Computed values

r2SCAN meta-GGA gives Ge at the Mo/TaN coincidence phase boundary, (110) plane of Mo against the Ta-terminated (0001) plane of WC-type TaN (minimum-energy site, areal solute density 1/1.05 nm⁻², commensurate 15:14 surface cells, θ = 0.4°, ε(TaN) = 1.4%, -0.7%) (remark: an idealized interface, with no sites tried inside the TaN) a shortest Ge-Mo distance from the solute of 2.68 Å, a shortest Ge-Ta distance from the solute of 2.74 Å, a Bader charge of the Ge solute of -0.67 e and a Voronoi volume of the Ge solute of 16.3 Å³.